MFM capacitor at 0 V (ferroelectric: Pca21 Hf0.5Zr0.5O2 (001), both electrodes: Si-terminated CoSi2 (001)), 8 cation planes thick, ordered alloy, fluorite-type CoSi2 strained to fit the film, abrupt single-domain model, polarization counted from cubic fluorite, with 1/2 F added for each outermost cation at its top interface, polarized away from the top interface by r²SCAN+rVV10 (remark: not checked against measurements; the electrode is strained by up to 5.1%; an electrode reconstructed) => polarization along the film normal for the mid-film structure at zero electric field, with respect to cubic fluorite 54.8 μC/cm², dielectric displacement at the film centre 54.8 μC/cm², mid-film ε_⊥ (vs. bulk clamped to the film's in-plane lattice) 0.0 %